Calculated properties

bare Si(100), with buckled dimers (p(2×2)) versus amorphous SiO2 with 4.1 OH per nm², initial uptake of SiCl4 with no inhibitor, precursor at 10 Pa by transition-state theory on optB88-vdW//r²SCAN+rVV10 (no better than guessing on published processes) (remark: r2SCAN+rVV10 missed its lab check on sticking probabilities; first steps on ideal surfaces, not a film's selectivity; one patch of a glass that a learned potential made; the reference surface relaxed to a lower form; the slab has a lower form; this approach missed its lab check on selectivity; uptake on bare Si may be too low) -> log₁₀ of the uptake rate on bare Si relative to that on SiO2 (T = 400 °C) 6.2, log₁₀ of the uptake rate on bare Si relative to that on SiO2 (T = 500 °C) 5.5, log₁₀ of the uptake rate on bare Si relative to that on SiO2 (T = 600 °C) 4.2